a P vacancy near the interface of pseudomorphic In0.5Ga0.5P on GaAs(001), 0.7 Å into the In0.5Ga0.5P from interface 1, at a site bonded to 3 Ga + 1 In by HSE06 (remark: one site in one model; not converged with the cell's size; this method missed its lab check) => vertical CTL from q = 0 to q = -1 with respect to the GaAs VBM 0.98 eV, E<sub>rel</sub> (q: 0 → -1, after the vertical transition) 0.28 eV, vertical CTL from q = -1 to q = 0 with respect to the GaAs VBM 0.45 eV, E<sub>rel</sub> (q: -1 → 0, after the vertical transition) 0.25 eV, configuration-coordinate difference ΔQ between the 0 and -1 charge states 3.2 amu^½ Å